DFT results

Q: What does PET-OMAD-S (machine-learned potential) give for SrRu2GeAs (I4mm)?
A: The shear modulus (Hill average) is 60.53 GPa, the Young's modulus (Hill average) is 149.4 GPa, the elastic constant C11 is 200.0 GPa, the elastic constant C12 is 62.71 GPa, the elastic constant C13 is 56.29 GPa and the elastic constant C33 is 119.4 GPa.